Calculated properties

gaseous Sc(SiH3)Cl2⁺, doublet, rearranged, cation of: dichloro(silyl)scandium
functional: ωB97X-D3(BJ)
E_ZPE: 0.795 eV
lowest normal-mode frequency (harmonic): 45 cm⁻¹
largest harmonic wavenumber: 2378 cm⁻¹

gaseous tBuNHNH2, name: tert-butylhydrazine
functional: ωB97X-D3(BJ)
E_ZPE: 4.541 eV

gaseous SiH(NH2)2⁺, singlet, cation of: diamidohydridosilicon
functional: ωB97X-D3(BJ)
E_ZPE: 1.699 eV
lowest normal-mode frequency (harmonic): 274 cm⁻¹
largest harmonic wavenumber: 3666 cm⁻¹

gaseous SH(NEt2)⁻, doublet, in loosely held pieces, anion of: (diethylamido)hydridosulfur
functional: ωB97X-D3(BJ)
E_ZPE: 3.874 eV